Calculated properties

DFT-r2SCAN predicts that Mg4Ag3Au2 (C2/m) has a density of states at the Fermi level of 0.27 per eV per atom. DFT-r2SCAN gives WCr2B4 (Immm) a density of states at the Fermi level of 0.29 per eV per atom. DFT-r2SCAN gives Cu3TiTe2S2 (Cmm2) a density of states at the Fermi level of 0.49 per eV per atom. DFT-r2SCAN predicts that Sc2TiCo2 (C2/c) has a density of states at the Fermi level of 0.88 per eV per atom. DFT-r2SCAN gives BaLa(BO3)2 (R-3) a density of states at the Fermi level of 0.64 per eV per atom. DFT-r2SCAN predicts that Li2CdGe (Fm-3m) has a density of states at the Fermi level of 0.32 per eV per atom. DFT-r2SCAN gives Mg4PdAg2In (R-3m) a density of states at the Fermi level of 0.28 per eV per atom. DFT-r2SCAN predicts that Nb5Au4Si4 (I4/m) has a density of states at the Fermi level of 0.41 per eV per atom. DFT-r2SCAN gives Ti3Pt4Al (Pmma) a density of states at the Fermi level of 0.65 per eV per atom. DFT-r2SCAN gives Tb2Re3Si5 (P4/mnc) a density of states at the Fermi level of 0.36 per eV per atom. DFT-r2SCAN gives FeNi5Sb (P4/mmm) a density of states at the Fermi level of 0.61 per eV per atom. DFT-r2SCAN predicts that Co7B3 (P6_3mc) has a density of states at the Fermi level of 0.50 per eV per atom. DFT-r2SCAN gives ScNb5Ru6 (P2/m) a density of states at the Fermi level of 0.80 per eV per atom. DFT-r2SCAN gives Ba5Ca7 (Pmm2) a density of states at the Fermi level of 0.89 per eV per atom. r2SCAN+rVV10 gives Ba6Sb2PS (P2_1/c) a density of states at the Fermi level of 0.36 per eV per atom. DFT-r2SCAN gives Mg2CrGa3 (Cmcm) a density of states at the Fermi level of 0.26 per eV per atom.